{"formula": "Sn5Ge3O8", "sg": "P4mm", "case": "biaxial ε_∥ = -2.4%, (001) plane", "xc": "rev-vdW-DF2", "strain normal to the (001) plane [%]": 1.776}
{"formula": "V7Rh", "sg": "I4/mmm", "case": "biaxial ε_∥ = -3%, (001) plane", "xc": "r²SCAN", "strain normal to the (001) plane [%]": 2.815}
{"formula": "Nb5MoSn2", "sg": "P-4m2", "case": "biaxial ε_∥ = -1%, (001) plane", "xc": "r²SCAN", "strain normal to the (001) plane [%]": 0.714}
{"formula": "BaFe2Se4", "sg": "I4/m", "case": "+1.5% biaxial strain in the (001) plane", "xc": "GGA-PBEsol", "remark": "not the ground state", "strain normal to the (001) plane [%]": -0.541}